{"formula": "ordered RhZn2Ge0.5Si0.5", "sg": "P-6m2, no. 187", "xc": "PET-OMat-S (machine-learned potential)", "incompressibility [GPa]": 125}
{"formula": "LaUAs2", "sg": "P4/mmm, no. 123", "xc": "SevenNet-0 (machine-learned potential)", "incompressibility [GPa]": 67}
{"formula": "In2BiO5", "sg": "C2/c, no. 15", "xc": "MACE-MPA-0 (machine-learned potential)", "incompressibility [GPa]": 121}
{"formula": "NaCd2InS4", "sg": "Cm, no. 8", "xc": "DFT-PBEsol", "incompressibility [GPa]": 47}
{"formula": "Ta2Mo4BC3", "sg": "Amm2, no. 38", "xc": "DFT-PBEsol", "incompressibility [GPa]": 308}
{"formula": "Fe5Ir7", "sg": "Cmmm, no. 65", "xc": "DFT-PBEsol", "remark": "not the ground state", "incompressibility [GPa]": 279}
{"formula": "Na4PtO4", "sg": "I4/m", "xc": "MACE-MPA-0 (machine-learned potential)", "incompressibility [GPa]": 38}
{"formula": "K2InGaS4", "sg": "Pc", "xc": "MACE-MPA-0 (machine-learned potential)", "incompressibility [GPa]": 26}
{"formula": "V2Mn3CoSi2", "sg": "R3m", "xc": "PET-OMat-S (machine-learned potential)", "incompressibility [GPa]": 228}
{"formula": "SrLa2", "sg": "P-3m1, no. 164", "xc": "DFT-PBEsol", "incompressibility [GPa]": 21}
{"formula": "Pd4Si", "sg": "Fdd2, no. 43", "xc": "DFT-HSE06", "incompressibility [GPa]": 154, "measured": "Pd4Si (amorphous): bulk modulus 182 GPa (298 K, metallic glass, derived from measured elastic constants)"}
{"formula": "TaMoSiC3", "sg": "Cm", "xc": "PET-OMAD-S (machine-learned potential)", "incompressibility [GPa]": 216}
{"formula": "Na2LaSbS4", "sg": "P2/m, no. 10", "xc": "DFT-HSE06", "incompressibility [GPa]": 43}
{"formula": "RhPCl2", "sg": "P3m1, no. 156", "xc": "rVV10", "incompressibility [GPa]": 43}
{"formula": "LaTlI", "sg": "P-3m1, no. 164", "xc": "DFT (LDA)", "incompressibility [GPa]": 27}
{"formula": "BaPbF6", "sg": "R-3, no. 148", "xc": "DFT-PBEsol", "incompressibility [GPa]": 38}
{"formula": "Al5InPAs5", "sg": "R3, no. 146", "xc": "PET-OMAD-S+D3(BJ) (machine-learned potential)", "incompressibility [GPa]": 72}
{"formula": "LuNiGa2", "sg": "Cmcm, no. 63", "xc": "PET-OMat-S (machine-learned potential)", "incompressibility [GPa]": 96}
{"formula": "ordered Mg0.25Hg0.75S0.25Te0.75", "sg": "Amm2, no. 38", "xc": "DFT-r2SCAN", "incompressibility [GPa]": 42}
{"formula": "Sc2Ir6B", "sg": "Fm-3m", "xc": "DFT-HSE06", "incompressibility [GPa]": 278}
{"formula": "Y4SiPSe2", "sg": "P2/m, no. 10", "xc": "DFT-r2SCAN", "incompressibility [GPa]": 79}
{"formula": "Ti2Fe3As2", "sg": "R3m, no. 160", "xc": "vdW-DF2", "incompressibility [GPa]": 151}
{"formula": "Pb4At7I", "sg": "Cm, no. 8", "xc": "r2SCAN+rVV10", "incompressibility [GPa]": 15}
{"formula": "VRuRhZn", "sg": "F-43m, no. 216", "xc": "MACE-MPA-0 (machine-learned potential)", "incompressibility [GPa]": 220}